Calculated properties

MgSnSb2 [I-42d]
functional: perturbation theory (r²SCAN)
electronic permittivity, as AMSET was given it: 11.9

F3Y [P-3c1, no. 165]
functional: r²SCAN0
net magnetic moment: 0.00 μB/atom

Hf3Si2 [P4/mbm, no. 127]
functional: r²SCAN+rVV10
ratio of the second-greatest to the greatest of the three principal plasma energies: 0.81
share of sunlight that a flat surface absorbs: 48 %
transmittance of daylight through a film 10 nm thick: 26 %
plasmonic quality −ε1/ε2 at 633 nm: 0.00
reflectance at 633 nm: 49 %
contrast of the reflectance between polarisations at 633 nm: 0 points

GeMg2P4Sn [I-4, no. 82]
functional: r²SCAN, of the electrons alone, at long wavelengths
birefringence: 0.108
refractive index: 2.876

AlCdGaS4 [I-4, no. 82]
functional: a model fitted to full electron-phonon transport (PBEsol, on bands fitted to HSE06's)
best power factor with electrons, as a mean over directions, by a model fitted to full matrix elements: 3.8 μW/(cm K²)

antifluorite Mg2Sn, gap: G0W0, wavelength: 365, period: 100, width: 30, height: 150
functional: Meep, on r²SCAN with the gap of G₀W₀@r²SCAN
wire-grid extinction ratio at 365 nm: 38.2 dB
wire-grid transmittance at 365 nm: 72 %

InTh3 [Pm-3m, no. 221]
functional: r²SCAN
net magnetic moment: 0.00 μB/atom

Ba2O5U [C2/c, no. 15]
functional: r²SCAN
lattice thermal conductivity along a at 300 K by the Boltzmann equation in r2SCAN: 3.36 W/(m K)
lattice thermal conductivity along b at 300 K by the Boltzmann equation in r2SCAN: 3.46 W/(m K)
lattice thermal conductivity along c at 300 K by the Boltzmann equation in r2SCAN: 4.09 W/(m K)
free path beyond which half of the heat is carried at 300 K by the Boltzmann equation in r2SCAN: 30.4 nm
mean lattice thermal conductivity with one isotope of each element at 300 K by the Boltzmann equation in r2SCAN: 3.61 W/(m K)
share of the heat-carrying phonons' scattering that is by four-phonon collisions at 300 K by the Boltzmann equation in r2SCAN: 5.2 %

Ba2O5W [Pnma, no. 62]
functional: an independent-particle absorption spectrum (r²SCAN, shifted to HSE06's gap)
theoretical height of the onset of absorption above the band gap: 0.08 eV
birefringence at 589 nm: 0.040
refractive index at 589 nm: 2.11

Br2ClHg3Sb [Pm, no. 6], carriers: both
functional: HSE06
complexity factor of the holes in HSE06: 3.9
assured complexity factor of the holes in HSE06: 3.9
least vertical distance from the holes' band to the next, near its edge, in HSE06: 0.56 eV
mean mass of the heavier carrier in HSE06: 0.237 mₑ

RbOs2O6 [Fd-3m]
functional: r²SCAN
plasmonic quality −ε1/ε2 at 633 nm: 0.83
reflectance at 633 nm: 52 %
redness a* less yellowness b*: 23.2

Sc2RuIn [Fm-3m], spin-orbit: if heavy
functional: r²SCAN with the coupling to phonons
Sommerfeld coefficient γ in r2SCAN, with any correction for spin-orbit coupling: 6.63 mJ/(mol K²)

zinc blende BePo
functional: r²SCAN
static dielectric constant: 9.8

rhombohedral O12S3V2
functional: r²SCAN+U
net magnetic moment: 0.24 μB/atom

AgCdCuS4Sn [I-4, no. 82]
functional: AMSET (on HSE06's bands)
mobility of electrons in the photodiode: 523.8 cm²/(V s)
mobility of holes in the photodiode: 40.4 cm²/(V s)

SrCaCu(PO4)2 [P-1], (001) surface
functional: r²SCAN+U
surface energy: 0.70 J/m2